As measured, unstrained Rb2Se (cubic, Fm-3m) has a density of 3.22 g/cm³ (298 K). When antifluorite rubidium selenide ((110) biaxial strain, ε = +1.6%) is calculated with PBE, the ρ_calc is 3.043 g/cm3, the mean nearest-neighbor separation is 3.515 angstrom, the minimum first-shell distance around Rb is 3.515 angstrom, the first-shell Rb bond distance (max.) is 3.562 angstrom and the lattice strain Δd/d0 of the (110) planes is -1.326 %. When VTa₃Si₄ (Pmm2, No. 25) is calculated with PBE, the ρ_calc is 9.513 g/cm3, the mean nearest-neighbor separation is 2.601 angstrom, the length of lattice vector a is 3.177 angstrom, the lattice parameter b is 7.957 angstrom, the lattice constant c is 4.875 angstrom and the average V-site bond length (10 nearest neighbors) is 2.707 angstrom. We ran PBE on YInAlN₃ (P3m1, No. 156) and found that its ρ_calc is 6.246 g/cm3, its mean nearest-neighbor separation is 2.256 angstrom, its length of lattice vector a is 3.263 angstrom, its lattice constant c is 7.863 angstrom and its average Y-site bond length (6 nearest neighbors) is 2.360 angstrom. In the lab, BN (phase not stated) shows a density of 2.25 g/cm³ (ceramic, 0 to 5% porosity). When BN (Fmm2) is calculated with rev-vdW-DF2, the ρ_calc is 2.303 g/cm3, the mean nearest-neighbor separation is 1.449 angstrom, the length of lattice vector a is 2.512 angstrom, the lattice parameter b is 6.557 angstrom, the lattice constant c is 4.344 angstrom and the d_min(B–any atom) is 1.449 angstrom. We ran PBEsol on MoRe₃ (P6₃/mmc, No. 194) and found that its ρ_calc is 18.37 g/cm3, its mean nearest-neighbor separation is 2.749 angstrom, its length of lattice vector a is 5.518 angstrom, its lattice constant c is 4.489 angstrom and its d_min(Mo–any atom) is 2.756 angstrom. Experiment gives CuAl (η, C2/m) a density of 5.31 g/cm³. When CuAl (Pm-3m) is calculated with PBE, the ρ_calc is 5.591 g/cm3, the mean nearest-neighbor separation is 2.594 angstrom, the length of lattice vector a is 2.996 angstrom and the average Al-site bond length (8 nearest neighbors) is 2.594 angstrom. We ran PBEsol on Sr₂ZrHfO₆ (P4/mmm, No. 123) and found that its ρ_calc is 6.447 g/cm3, its mean nearest-neighbor separation is 2.222 angstrom, its length of lattice vector a is 4.114 angstrom, its lattice constant c is 8.231 angstrom and its average Hf-site bond length (6 nearest neighbors) is 2.053 angstrom. In the lab, unstrained KTaO3 (perovskite type, Pm-3m) shows a density of 7.013 g/cm³ (X-ray cell volume). When perovskite potassium tantalate ((001) biaxial strain, ε = +1%) is calculated with PBE, the ρ_calc is 6.697 g/cm3, the mean nearest-neighbor separation is 2.188 angstrom, the minimum first-shell distance around Ta is 2.007 angstrom, the first-shell Ta bond distance (max.) is 2.034 angstrom and the lattice strain Δd/d0 of the (001) planes is -0.352 %.